Calculated properties

transition-state theory on optB88-vdW//r²SCAN+rVV10 run on dehydrated surface of amorphous SiO2 bearing strained, exposed Si centers and 1.4 free OH groups per square nanometer, reaction MoOCl4 → MoOCl2* + Cl* + Cl* (in which further bonds part too, opening one of the surface's Si-O bonds), 1.45 nm² supercell, gas pressure 10 Pa (remark: r2SCAN+rVV10 missed its lab check on sticking probabilities; a lower path may exist; one patch of a glass that a learned potential made; other bonds change too; the slab has a lower form; with estimated vibrations) finished: log10(r_net / s⁻¹) per site at 150 °C, competing reactions neglected = 4.2, log10(r_net / s⁻¹) per site at 250 °C, competing reactions neglected = 4.2, log10(r_net / s⁻¹) per site at 350 °C, competing reactions neglected = 4.1, log10(r_net / s⁻¹) per site at 450 °C, competing reactions neglected = 4.0
transition-state theory on HSE06-D3(BJ)//r²SCAN+rVV10 run on amorphous Si3N4 with 4.3×10¹⁴ cm⁻² NH2 and 4.3×10¹⁴ cm⁻² NH, reaction N-H* + Ru(EtCp)2 → N-Ru(EtCp)* + EtCpH (Ru(EtCp)2 = bis(ethylcyclopentadienyl)ruthenium) at a full inhibitor layer of pivalic acid (bound by tBuCOOH + NH2* → C5H9O2* + NH3; 3.4 per nm²), 1.16 nm² supercell, gas pressure 10 Pa (remark: not checked against measurements; a structure isn't fully relaxed; from a constrained structure, not a true saddle; its edge-sharing tetrahedra may be unusually reactive; one patch of a glass that a learned potential made; the final products' energy is unknown; the slab has a lower form; with estimated vibrations) finished: log10(r_net / s⁻¹) per site at 150 °C, competing reactions neglected = -115.3, log10(r_net / s⁻¹) per site at 250 °C, competing reactions neglected = -93.5, log10(r_net / s⁻¹) per site at 350 °C, competing reactions neglected = -78.7